Simulation summary

According to HSE, Zn_Dy in cubic Dy₂O₃ (on the 8a site with 6 O neighbours at a mean 2.28 Å) (remark: this charge state isn't settled) has a nearest-neighbor Zn-O distance (charge state +1) of 1.98 Å, a Δr(Zn) from the lattice site, q = +1 of 0.45 Å, a nearest-neighbor Zn-O distance (charge state -1) of 2.20 Å and a Δr(Zn) from the lattice site, q = -1 of 0.05 Å. At the HSE level, interstitial Zn in ZrSiO4 [I41/amd] (remark: this charge state isn't settled) shows a nearest-neighbor Zn-O distance (charge state +2) of 1.90 Å, a nearest-neighbor Zn-O distance (charge state +1) of 1.94 Å, a nearest-neighbor Zn-O distance (charge state 0) of 2.00 Å, a nearest-neighbor Zn-O distance (charge state -1) of 2.02 Å and a nearest-neighbor Zn-O distance (charge state -2) of 1.92 Å.